Q: What does HSE give for Ba2Ca3Ge (R-3m)?
A: The energy of formation is -0.1 eV/atom.